[MACE-MPA-0 (machine-learned potential)] AuAl [P6/mmm, No. 191] (remark: without LO-TO splitting): highest optical phonon frequency at Γ = 313 cm-1
[WC] Ba2FeH6 [Fm-3m, No. 225] (remark: without LO-TO splitting): highest optical phonon frequency at Γ = 1623 cm-1